When a (001) film of CrB (chromium monoboride) (≈7 Å thick, Cr → Fe substitution at the outermost Cr sites) is calculated with LDA, the DOS within ~0.2 eV of E_F is 0.727 states/eV per atom, the spin polarization near E_F is -42.21 % and the highest spin moment of any atom is 1.633 μ_B. We ran GGA-PBE on a (0001) film of NbSi2 (about 13 Å thick, with Hf for the outermost Nb) and found that its DOS within ~0.2 eV of E_F is 0.572 states/eV per atom. When the orthorhombic nickel germanide (100) surface (space group Pnma) (t_film = 5.3 Å) is calculated with GGA-PBEsol (remark: doubtful), the DOS within ~0.2 eV of E_F is 0.526 states/eV per atom. When a sheet of W2Mo2STe7 (space group Pm) (2-layer stack) is calculated with optB88-vdW, the DOS within ~0.2 eV of E_F is 0.303 states/eV per atom. We ran LDA on the (0001) surface of hcp Co (space group P63/mmc) (11.9 Å film) and found that its DOS within ~0.2 eV of E_F is 0.932 states/eV per atom, its spin polarization near E_F is -62.65 % and its highest spin moment of any atom is 1.646 μ_B. When a sheet of Pt2S2SeTe (space group P3m1) (3-layer stack) is calculated with LDA, the DOS within ~0.2 eV of E_F is 0.208 states/eV per atom. When the LuThAl6 (11-20) surface (space group P-6m2) (t_film = 15.7 Å) is calculated with GGA-PBEsol, the DOS within ~0.2 eV of E_F is 0.470 states/eV per atom. When a (100) slab of Pd4S (tetrapalladium sulfide) (space group P-42_1c) (t_film = 7.6 Å) is calculated with r²SCAN, the DOS within ~0.2 eV of E_F is 0.552 states/eV per atom.